{"compound": "rhombohedral lanthanum aluminate", "space_group": "R-3c, No. 167", "system": "vacancy on the lanthanum sublattice (V(La))", "method": "HSE06", "remark": "another spin is within 0.1 eV", "net spin magnetic moment m_s at defect charge 0 [μ_B]": 3}
{"compound": "zinc blende SiGe", "space_group": "F-43m, No. 216", "system": "arsenic at the silicon position (As(Si)), long-range-ordered alloy", "method": "HSE06", "net spin magnetic moment m_s at defect charge +1 [μ_B]": 0}
{"compound": "α-quartz silica", "system": "carbon–hydrogen complex (C(O)–H(i))", "method": "HSE06", "net spin magnetic moment m_s at defect charge +1 [μ_B]": 0, "net spin magnetic moment m_s at defect charge 0 [μ_B]": 1, "net spin magnetic moment m_s at defect charge -1 [μ_B]": 0}
{"compound": "HZO (HfZrO4)", "space_group": "Pc, No. 7", "system": "lanthanum–scandium complex (La(Hf)–Sc(Hf)), long-range-ordered alloy", "method": "HSE06", "remark": "the host may rearrange around La_Hf–Sc_Hf(+2)", "net spin magnetic moment m_s at defect charge +2 [μ_B]": 2}
{"compound": "monoclinic hafnium oxide", "system": "barium–calcium complex (Ba(Hf)–Ca(Hf))", "method": "HSE06", "remark": "the host may rearrange around Ba_Hf–Ca_Hf(-2)", "net spin magnetic moment m_s at defect charge -2 [μ_B]": 0}
{"compound": "wurtzite AlN", "space_group": "P63mc", "system": "Ca on Al's site next to a vacancy of Al", "method": "HSE06", "remark": "Ca_Al–v_Al can rearrange into a lower defect", "net spin magnetic moment m_s at defect charge -2 [μ_B]": 2, "net spin magnetic moment m_s at defect charge -3 [μ_B]": 1}
{"compound": "zinc-blende InP", "space_group": "F-43m", "system": "Be on In's site next to a vacancy of In", "method": "HSE06", "remark": "Be_In–v_In can rearrange into a lower defect", "net spin magnetic moment m_s at defect charge -3 [μ_B]": 1}
{"compound": "hexagonal germanium dioxide", "system": "aluminum–nitrogen complex (Al(Ge)–N(O))", "method": "HSE06", "remark": "Al_Ge–N_O(+2) has rearranged away from the named sites; the host may rearrange around Al_Ge–N_O(+2); another spin is within 0.1 eV", "net spin magnetic moment m_s at defect charge +2 [μ_B]": 0}
{"compound": "β-Ga2O3", "space_group": "C2/m", "system": "Li on Ga's site", "method": "HSE06", "remark": "another spin is within 0.1 eV", "net spin magnetic moment m_s at defect charge +1 [μ_B]": 3}
{"compound": "silicon (Si)", "system": "substitutional tin atom (Sn(Si))", "method": "HSE06", "net spin magnetic moment m_s at defect charge 0 [μ_B]": 0}
{"compound": "cubic Y2O3", "space_group": "Ia-3", "system": "Ge on Y's site", "method": "HSE06", "remark": "some electrons of Ge_Y(-3) may be the host's own", "net spin magnetic moment m_s at defect charge -3 [μ_B]": 0}
{"compound": "m-zirconia", "system": "niobium–silicon complex (Nb(Zr)–Si(Zr))", "method": "HSE06", "remark": "some electrons of Nb_Zr–Si_Zr(-2) may be the host's own", "net spin magnetic moment m_s at defect charge -2 [μ_B]": 1}
{"compound": "2H-molybdenum disulfide", "system": "chlorine–vacancy complex (Cl(S)–V(Mo))", "method": "HSE06", "net spin magnetic moment m_s at defect charge 0 [μ_B]": 1, "net spin magnetic moment m_s at defect charge -2 [μ_B]": 1}
{"compound": "bixbyite indium oxide", "system": "vacancy on the indium sublattice (V(In))", "method": "HSE06", "net spin magnetic moment m_s at defect charge 0 [μ_B]": 1, "net spin magnetic moment m_s at defect charge -3 [μ_B]": 0}
{"compound": "IGZO (InGaZnO4)", "space_group": "P2/m, No. 10", "system": "fluorine–tungsten complex (F(O)–W(In)), long-range-ordered alloy", "method": "HSE06", "net spin magnetic moment m_s at defect charge +3 [μ_B]": 1, "net spin magnetic moment m_s at defect charge +2 [μ_B]": 2}
{"compound": "h-boron nitride", "space_group": "P6_3/mmc, No. 194", "system": "nitrogen–vacancy complex (N(B)–V(B))", "method": "HSE06", "remark": "N_B–v_B(+3) can rearrange into a lower defect; a lower state of N_B–v_B(+3) may be missing; N_B–v_B(+3) may not be converged", "net spin magnetic moment m_s at defect charge +3 [μ_B]": 0}
{"compound": "4H-silicon carbide", "system": "magnesium–nitrogen complex (Mg(Si)–N(C))", "method": "HSE06", "net spin magnetic moment m_s at defect charge +1 [μ_B]": 2, "net spin magnetic moment m_s at defect charge 0 [μ_B]": 1, "net spin magnetic moment m_s at defect charge -1 [μ_B]": 0}
{"compound": "α-alumina", "space_group": "R-3c, No. 167", "system": "nitrogen–zinc complex (N(O)–Zn(Al))", "method": "HSE06", "remark": "N_O–Zn_Al(+4) may not be converged", "net spin magnetic moment m_s at defect charge +4 [μ_B]": 0}
{"compound": "anatase TiO2", "space_group": "I41/amd", "system": "Al on Ti's site next to N on O's site", "method": "HSE06", "net spin magnetic moment m_s at defect charge +4 [μ_B]": 0, "net spin magnetic moment m_s at defect charge +1 [μ_B]": 1, "net spin magnetic moment m_s at defect charge -2 [μ_B]": 0}
{"compound": "zinc-blende GaAs", "space_group": "F-43m", "system": "N on As's site next to Sn on Ga's site", "method": "HSE06", "net spin magnetic moment m_s at defect charge +1 [μ_B]": 0, "net spin magnetic moment m_s at defect charge 0 [μ_B]": 1, "net spin magnetic moment m_s at defect charge -1 [μ_B]": 0}
{"compound": "disilicon dinitride oxide (Si2N2O)", "space_group": "Cmc2_1, No. 36", "system": "vacancy–vacancy complex (V(N)–V(Si))", "method": "HSE06", "remark": "v_N–v_Si(-2) can rearrange into a lower defect; v_N–v_Si can rearrange into a lower defect", "net spin magnetic moment m_s at defect charge -2 [μ_B]": 1}
{"compound": "gallium nitride (GaN)", "system": "vacancy–vacancy complex (V(Ga)–V(N))", "method": "HSE06", "remark": "another spin is within 0.1 eV", "net spin magnetic moment m_s at defect charge +3 [μ_B]": 1}
{"compound": "zinc-blende AlAs", "space_group": "F-43m", "system": "Te on As's site next to a vacancy of As", "method": "HSE06", "remark": "the host may rearrange around Te_As–v_As(-1); Te_As–v_As can rearrange into a lower defect", "net spin magnetic moment m_s at defect charge -1 [μ_B]": 1}
{"compound": "germanium (Ge)", "system": "vacancy–lithium complex (V(Ge)–Li(i))", "method": "HSE06", "remark": "the atom fills the vacancy; another spin is within 0.1 eV", "net spin magnetic moment m_s at defect charge 0 [μ_B]": 1, "net spin magnetic moment m_s at defect charge -1 [μ_B]": 2}